At the r²SCAN level, the defect in Si with 2 extra B and 3 missing Si (q = −1, structure 489986) shows an energy relative to the initial configuration of -0.38 eV.